L12 TaRh₃ (Pm-3m, #221) was studied in r2SCAN (remark: without LO-TO splitting), where its ω_max(Γ) equals 228 cm-1. strontium platinum oxide (Sr₂PtO₄) (Cmmm, #65) was studied in r2SCAN, where its formation energy equals -2.08 eV per atom. Within r²SCAN+rVV10, IrSiSe (P2₁/c, #14) is found to have a volume of 17.2 Å³/atom. barium lanthanum niobium oxide (Ba₂LaNbO₆) (I4/m, #87) (uniaxial strain ε = -0.8% along [100]) was studied in PBEsol (remark: without LO-TO splitting), where its ω_max(Γ) equals 760 cm-1.